Calculated properties

Calculations on V<sub>6</sub>Ni<sub>4</sub>Bi<sub>2</sub>Ag<sub>3</sub>NaO<sub>24</sub> (C2/c, #15) (temperature: 200) with Boltzmann equation in r2SCAN+U yield an average frequency-normalised phonon broadening at 200 K from r2SCAN+U Boltzmann transport calculations of 3.59 % and a relative contribution of phonon coherences to the lattice thermal conductivity at 200 K (BTE, r2SCAN+U) of 55.24 %.